Computed values

| Crystal | Space group | System | Functional | Remark | Result |
|---|---|---|---|---|---|
| cubic strontium chloride | - | (110) facet, 22.0-Å-thick slab | r2SCAN | - | mean nearest-neighbor separation 2.982 Å; slab thickness d between the centres of the outermost atoms 19.92 Å; smallest interatomic separation 2.877 Å |
| Sc2S2Se | I-4m2, #119 | - | LDA | without LO-TO splitting | highest optical phonon frequency at Γ 387 cm^-1 |
| Ti2LaKO6 | P4/mmm, #123 | N_O (site 2 of 3), 16.7% N doping | LDA | - | theoretical largest energy gap near the Fermi level 1.111 eV; theoretical HOMO-LUMO gap 0.000 eV |
| LiNaCl2 | P4/mmm, #123 | (110) facet, 8.1-Å-thick slab | HSE06 | - | theoretical band gap E_g 6.55 eV |
| GeSiO4 | P21/c | - | HSE06 | - | theoretical largest energy gap near the Fermi level 4.606 eV; theoretical HOMO-LUMO gap 4.606 eV |
| ruthenium | - | (0001) film, roughly 8 angstroms thick | PBEsol | - | work function 5.13 eV |
| TiSnSrBaO6 | Pmm2, #25 | - | RPBE | doubtful: it includes the strain energy of another functional's geometry | enthalpy of formation -2.44 eV/atom |
| Zn4TeSSe2 | Cm, #8 | - | PBE+U | - | orientationally averaged effective hole mass (harmonic average) 0.294 m_0 |